According to r2SCAN+SOC, cubic SrVO3 (#221) (+6.75% [110]/[001] shear strain) has a calculated band gap of 0.0 eV.

According to MGGAC, ScTaS4 (scandium tantalum sulfide) (#10) (+1.6% (100) biaxial strain) has a calculated band gap of 0.7 eV.

At the GW (G0W0@PBE) level, ZnSe (zinc selenide) (#186) (uniaxially strained by -1.6% along [11-20]) shows a calculated band gap of 2.4 eV. When unstrained ZnSe (F-43m) is measured, the band gap is 2.7 eV (bulk).

At the TM level, Fe2InSi (iron indium silicide) (#123) ((100)-layered antiferromagnetic order) shows a calculated band gap of 0.0 eV.

At the HSE06+D3 level, InAl3S4 (P63mc) shows a calculated band gap of 2.2 eV.

According to HSEsol, CrV3P4 (chromium vanadium phosphide) (#6) (-1% (001) biaxial strain) has a calculated band gap of 0.0 eV.

At the CAM-B3LYP level, Sn2TiSSe5 (#156) shows a calculated band gap of 3.7 eV.

According to vdW-DF-cx, ZrW2MoSi4 (zirconium tungsten molybdenum silicide) (#12) has a calculated band gap of 0.0 eV.